BaAuSn3 (space group I4mm), (100) surface, 10.0 Å film by LDA => workfunction 3.67 eV
MoRuGe4 (space group P21/m), (010) surface, 3.5 Å film by PBEsol => workfunction 4.64 eV
(11-20) BaIrGa2 surface (space group R-3m), thickness t = 8.6 Å by vdW-DF3-opt1 => workfunction 3.36 eV
(010) Ti2NbMo3 surface (space group Amm2), thickness t = 8.7 Å by HSE06 => workfunction 4.43 eV
(110) NbIr4Al5 surface (space group P4/mmm), thickness t = 8.4 Å by PBEsol => workfunction 4.86 eV
(110) ScTiCo2 surface (space group Fm-3m), thickness t = 8.5 Å by optPBE-vdW => workfunction 4.09 eV
MgRh2Zn2, (100) film, about 14 Å thick (on the ordered crystal's own axes), with In for the outermost Zn by PBEsol => workfunction 4.17 eV
(010) FeAuSb4 surface (space group P21/c), thickness t = 12.8 Å by HSE12 (remark: doubtful) => workfunction 4.14 eV
NbMoS3Se, 2D form by mTASK (remark: doubtful) => workfunction 5.77 eV
(110) Zr2NbIn surface (space group P4/mmm), thickness t = 9.9 Å by HSE06 => workfunction 4.36 eV
Ru5PdGa6 (space group Immm), (001) surface, 19.1 Å film by HSE12s => workfunction 4.75 eV
(001) In5PAs4 surface (space group I4/mmm), thickness t = 14.0 Å by r2SCAN => workfunction 4.69 eV
(10-10) PtAu surface (space group P63/mmc), thickness t = 14.5 Å by PBEsol => workfunction 5.59 eV
InSbSe3, lead on the indium site in a sheet, 1/4 substitution by TPSS (remark: doubtful) => workfunction 5.33 eV
(100) U2Co2Al surface (space group P4/mbm), thickness t = 3.5 Å by PBEsol+SOC => workfunction 3.51 eV
Zr3Te (space group P4/mmm), (110) surface, 5.2 Å film by SCAN+rVV10 => workfunction 3.77 eV
(0001) In2Sn7 surface (space group P-31m), thickness t = 8.6 Å by vdW-DF-cx => workfunction 3.73 eV
(110) La8PtAu2 surface (space group C2/m), thickness t = 5.0 Å by HSE12s => workfunction 2.66 eV
Nb4SiBi2, thin (100)-oriented layer, ca. 10 Å thick, in the ordered crystal's own setting by PBEsol => workfunction 4.27 eV
MgIr2Zn6, thin (11-20)-oriented layer, ~7 Å slab cut parallel to {10-10} of the hexagonal parent structure, with Cd occupying the outermost Zn sites by HISS+SOC => workfunction 4.11 eV
(11-20) Sc2GeTe surface (space group R3m), thickness t = 5.9 Å by PBEsol => workfunction 3.92 eV
(001) Sc2TiNbGe2 surface (space group P-4m2), thickness t = 14.6 Å by PBEsol => workfunction 2.93 eV
AuSn2Bi (space group R-3m), (11-20) surface, 8.5 Å film by r2SCAN => workfunction 4.30 eV
CaNbB4, thin (11-20)-oriented layer, around 8 angstroms thick, outermost calcium swapped out for barium by HSE06 => workfunction 2.57 eV